ordered In0.75Ga0.25P [Amm2], under biaxial strain of +2.25% in the (001) plane by r2SCAN => volume 24.8 Å³ per atom